polar tetragonal (P4mm) PbTiO₃(001) slab between the (001) faces of two short-circuited platinum electrodes, thickness 17 cation planes, terminated by TiO₂, in-plane biaxial strain -3%, face-centered cubic platinum strained to match the ferroelectric, abrupt junctions, single-domain state / RPBE on r2SCAN+rVV10 geometries (remark: the same calculation in HSE06 missed its lab check) / EC − EF at the interface that the polarisation points away from 1.19 eV / electron Schottky barrier height with polarization pointing toward the interface 1.40 eV / hole barrier Φh at the interface with negative bound polarization charge 0.66 eV / p-type SBH (polarization into the interface) 0.45 eV
short-circuited V(001)/wurtzite Al₀.₆₇Sc₀.₃₃N(0001)/V(001) capacitor, 8 cation planes thick, ordered alloy with zigzag chains of the rarer cation, bcc V strained to fit the film, single domain / spin-polarized r2SCAN+rVV10 on geometries relaxed without spin (remark: the same calculation in HSE06 missed its lab check; the electrode is strained by up to 5.4%; an interface reacted; a band edge is near the Fermi level in r2SCAN+rVV10, so carriers may spill into the film) / EC − EF at the interface that the polarisation points away from 1.03 eV / electron Schottky barrier height with polarization pointing toward the interface 0.21 eV / hole barrier Φh at the interface with negative bound polarization charge 2.08 eV / p-type SBH (polarization into the interface) 2.90 eV